Computed values

compound; system; theory; newly formed Zr–Cl bond distance in the product state [Å]
β-Si3N4(0001) with 6.0 NH2 and 6.0 NH per nm²; "etch step (*N)2(*NH)Zr(NH2) + HCl(g) → (*N)2(*NH)ZrCl + NH3(g) (HCl replacing NH2; Zr in place of the reacting Si atom; the site also has a dative bond to *NH), 1.50 nm² cell"; r2SCAN+rVV10; 2.47